When a Ga-on-Ge substitution (site 4 of 5) in ordered Ge0.9375Si0.0625 in Fmm2 (substituted fraction x = 1/30) is calculated with LDA (remark: doubtful: it includes the strain energy of another functional's geometry), the substitution energy E_sub is 0.1 eV.
We ran HSE on the Zn2SrGeSi (100) surface in I4mm (8.7 Å slab) and found that its calculated band-gap energy is 0.0 eV.